DFT results

compound  symmetry  system  functional  remark  result  experiment
WMoSi4  Cmmm  (100) face, 9.1 Å film  GGA-PBE  -  mean distance to the closest neighbouring atom 2.543 angstrom; extent of the slab's atomic coordinates along the surface normal 6.894 angstrom; min. internuclear distance 2.517 angstrom  -
TiTaSi4  F222  (110) face, 6.2 Å film  AM05  doubtful: it includes the strain energy of another functional's geometry  γ_surf 2.87 J m-2  -
NiGe  -  (001) slab, about 9 Å thick, with Al for the outermost Ge  r2SCAN meta-GGA  doubtful  average DOS within approximately ±0.2 eV of the Fermi level 0.384 states/eV per atom  -
MgZn3O4  Cm  (010) face, 6.5 Å film  DFT-LDA  doubtful: it includes the strain energy of another functional's geometry  γ_surf 1.31 J m-2  -
Cs2TeBr5Cl  I4mm  -  GGA-PBEsol  -  electron band mass 0.43 m0  -
monoclinic ZnWO4  -  (010) face, 11.4 Å film  HSE06@PBE  -  calculated direct gap E_g,dir 4.988 eV  -
zinc-blende AlP  -  (110) face, 5.8 Å film  PET-OMat-S (machine-learned potential)  -  γ_surf 0.93 J m-2  -
InGa2Al3N6  Cm  -  HSE06 hybrid DFT  -  calculated band gap E_g 3.19 eV  -
In2NP  P3m1  (11-20) surface, 7.6 Å film  GGA-PBEsol  -  mean distance to the closest neighbouring atom 2.205 angstrom; extent of the slab's atomic coordinates along the surface normal 6.897 angstrom; min. internuclear distance 2.063 angstrom  -
Cd2STe  R3m  (11-20) surface, 6.7 Å film  rSCAN  -  E_vac − E_VBM 5.84 eV  -
PdCoOSe  R3m  -  GGA-PBE  without LO-TO splitting  maximum zone-center phonon frequency (no LO-TO splitting) 555 cm⁻¹  -
In6Se3Te2S  Cm  -  PET-OMat-S+D3(BJ) (machine-learned potential)  -  volume 30.9 Å³ per atom  -
ScInN2  P3m1  point defect O_i⁰, 36-atom cell  DFT-LDA  -  calculated largest energy gap near the Fermi level 1.302 eV; calculated ε(lowest unoccupied) − ε(highest occupied) 1.302 eV  -
FeNiB2  C2/m  -  GGA-PBEsol  -  average DOS within approximately ±0.4 eV of the Fermi level 0.509 states/eV per atom; spin polarization near E_F -10.72 %; largest local spin magnetic moment μ_spin 0.520 Bohr magnetons  -
FeB-type TiSi  Pnma  (100) face, 13.1 Å film  DFT-LDA  doubtful: it includes the strain energy of another functional's geometry  γ_surf 2.62 J m-2  -
SnGeSeTe  R3m  point defect Br_Se, 25% Br  GGA-PBE  -  a 4.217 angstrom; lattice constant c 22.67 angstrom; average nearest-neighbor distance at the 6-coordinate dopant site 3.118 angstrom; relative change in volume per atom 2.697 %  -
FeCoNi  P3m1  -  EAM (force field)  without LO-TO splitting  maximum zone-center phonon frequency (no LO-TO splitting) 266 cm⁻¹  -
zinc-blende CdTe  F-43m  -  GGA-PBEsol  -  bulk modulus B_0 41 GPa  bulk modulus = 42.4 GPa (cubic, 298 K)
ScBi3O4Se2  Amm2  -  MACE-MPA-0 (machine-learned potential)  -  volume 18.4 Å³ per atom  -
orthorhombic PdSe2  -  point defect Pd_Se⁰, 24-atom cell, Pd-rich  rVV10  -  formation enthalpy 0.44 eV  -
Ta5NbN6  P-62m  (10-10) face, 13.5 Å film  GGA-PBEsol  -  average DOS within approximately ±0.2 eV of the Fermi level 0.384 states/eV per atom  -
LaCu2Ge2  I4/mmm  point defect V_La⁰, 25-atom cell  LDA (VWN)  -  average DOS within approximately ±0.4 eV of the Fermi level 0.351 states/eV per atom  -
TiSnO4  Cmmm  -  rigid-ion Morse (force field)  -  volume 11.2 Å³ per atom  -
WMo3Se4Te4  P3m1  point defect Bi_Te (site 1 of 4), 1 in 16  rev-vdW-DF2  -  ΔE_sub 1.29 eV  -
HfTi2V2N5  Immm  (001) face, 7.5 Å film  GGA-PBEsol  -  calculated band gap E_g 0.00 eV  -
GaAlO3  R3m  (11-20) face, 9.2 Å film  TPSS  doubtful: it includes the strain energy of another functional's geometry  γ_surf 1.42 J m-2  -
SnC  R3m  -  GGA-PBEsol  -  average DOS within approximately ±0.4 eV of the Fermi level 0.087 states/eV per atom  -
CeOS  P3m1  -  PBE+D3(BJ)  doubtful  hole effective mass (harmonic mean over directions) 2.621 m0  -
NaAlGe  P4/nmm  (100) surface, 10.5 Å film  GGA-PBE  -  calculated band gap E_g 0.00 eV  -
TiNbCuAl5  P4/mmm  Ta substituting for Nb, 1 in 4  PET-OMat-S (machine-learned potential)  -  ΔE_sub 0.34 eV  -
InGa2As3  Pm  point defect Ga_As⁰ (site 3 of 6), 24-atom cell, from the pure elements  SevenNet-0 (machine-learned potential)  -  formation enthalpy 1.08 eV  -
InAg2Sb  Pmm2  -  PET-OMAD-S (machine-learned potential)  -  highest Gamma-point phonon wavenumber of the calculated cell 145.2 cm⁻¹  -